Compound & Space group & Functional & Computed band gap [eV] \\
\hline
calcium-ferrite-type CaGa2O4 & Pnma & r2SCAN0 & 6.6 \\
monoclinic K₂Se₅ & C2/m & DFT-HSE06 & 1.4 \\